Simulation summary

Within r2SCAN, TaNi6Al (P4/mmm) is found to have a stiffness matrix element C11 of 330 GPa, a stiffness matrix element C12 of 168 GPa, a stiffness matrix element C13 of 173 GPa, a stiffness matrix element C33 of 313 GPa, a stiffness matrix element C44 of 152 GPa and a stiffness matrix element C66 of 145 GPa.

Within r2SCAN, monoclinic Y₂Ir₂Si₂C (C2/m, no. 12) is found to have a stiffness matrix element C46 of 3.2 GPa.

orthorhombic YAuOSe (Cmme, no. 67) was studied in r2SCAN, where its stiffness matrix element C44 equals 20.1 GPa, its stiffness matrix element C55 equals 37.6 GPa and its stiffness matrix element C66 equals 45.7 GPa.

monoclinic Sr₃In₄Ge₂ (C2/m, no. 12) was studied in r2SCAN, where its stiffness matrix element C11 equals 72.0 GPa, its stiffness matrix element C12 equals 31.5 GPa, its stiffness matrix element C13 equals 10.5 GPa, its stiffness matrix element C22 equals 84.4 GPa, its stiffness matrix element C23 equals 26.1 GPa and its stiffness matrix element C33 equals 89.3 GPa.